Formula	Space group	Functional	Result
Zr₃TlS	Cmcm	r²SCAN	unscreened free-electron (Drude) plasma energy 3.15 eV; smallest principal Drude plasma energy ħω_p 2.39 eV; lowest plasmon energy 16.83 eV; solar absorptance of an opaque sample 46 %; luminous transmittance of a 10 nm thick film 26 %; hyperbolic bandwidth 0.00 eV
YRh₄Ag	F4̄3m	r²SCAN	unscreened free-electron (Drude) plasma energy 4.67 eV; lowest plasmon energy 9.40 eV; plasmonic quality factor −ε1/ε2 at 633 nm 0.62; solar absorptance of an opaque sample 29 %; luminous transmittance of a 10 nm thick film 23 %; mean ε2 over 800–2500 nm (interband only, no Drude term) 65